Calculated properties

tetragonal AgAuAl₂S₄ in I4̄
functional: TM
remark: doubtful: the cell and its end members may not have kept one structure
mixing energy relative to AgAlS₂ and AuAlS₂ in the I4̄2d structure: -0.544 meV per atom